Computed values

| Formula | Space group | System | Method | Remark | Surface formation energy with respect to the bulk and H2 molecules [J/m2] |
|---|---|---|---|---|---|
| 2H-GeSi (11-20) surface | - | 9.9 Å film, hydrogen-capped | DFT (PBE) | - | 0.229 |
| diamond-cubic germanium (111) surface | Fd-3m | 9.9 Å film, hydrogen-capped | DFT (PBE) | doubtful: it includes the strain energy of another functional's geometry | 0.203 |